{"formula": "Sc4Sb3S", "sg": "Cmmm", "xc": "r²SCAN+SOC", "calculated energy band gap [eV]": 0.00}
{"formula": "Sc3BiSeTe5", "sg": "Cm", "case": "+2% biaxial strain in the (100) plane, other dimensions held", "xc": "M05-2X", "calculated energy band gap [eV]": 3.58}